DFT results

Task: estimate the r²SCAN+rVV10 result for a Nb substitutional on Ru (Nb_{Ru}) in RuAl2 [Fddd, No. 70] (1 in 8) (remark: doubtful: the moment doesn't fit the electron count, so bands are partly filled on this k-mesh).
Answer: net spin magnetization integrated over the cell 2.885 Bohr magnetons and maximum local spin moment 1.021 Bohr magnetons